Simulation summary

tetragonal ZrSnO4 (I4_1/a) by PBE0 (remark: doubtful: it includes the strain energy of another functional's geometry) → energy of mixing from ZrO2 and SnO2 in the P42/nmc structure -24.39 meV/atom